Simulation summary

Within BLYP, MoCo2Pt in I-4m2, no. 119 is found to have a calculated band gap of 0.0 eV. Y2Ni2Te in P-6m2, no. 187 was studied in SevenNet-0 (machine-learned potential) (remark: without LO-TO splitting), where its top zone-centre optical mode equals 177 cm-1.